non-crystalline 50.5Al₂O₃-33Y₂O₃-16.5SiO₂ (mol%) / a learned potential / density: 3.806 g/cm³ / number density: 78.73 atoms/nm³ / mean coordination of the cations: 5.119
non-crystalline 66ZnO-25HfO₂-9WO₃ (mol%) / r2SCAN with HSE06's shift (remark: a learned potential made the glass) / theoretical Tauc gap: 3.77 eV / refractive index at 633 nm: 2.039